HSE06 gives Ba₂Sc₂Bi₂S [I4/mmm, #139] a calculated band gap Eg of 0.0 eV. r²SCAN predicts that YScMg2Ag4 [R-3m] has a calculated band gap Eg of 0.0 eV. r²SCAN gives Mg2RuZn [Imm2] a calculated band gap Eg of 0.0 eV. HSE06 predicts that CaLaBiO [P4/nmm] has a calculated band gap Eg of 0.0 eV.